Simulation summary

With r2SCAN0, we obtain for PbHgMgSiP4 (space group I-4, tetragonal) an energy of mixing from MgHgSi2P4 and MgHgPb2P4 in the I-4 structure of 2.898 meV/atom.